First-principles data

Cu1 Fe1 Ni1 Pd8 (Cm) | N12 (remark: doubtful: it includes the strain energy of another functional's geometry) | excess enthalpy over a mechanical mixture of C2/m FePd8Cu2 and C2/m FePd8Ni2 3.112 meV per atom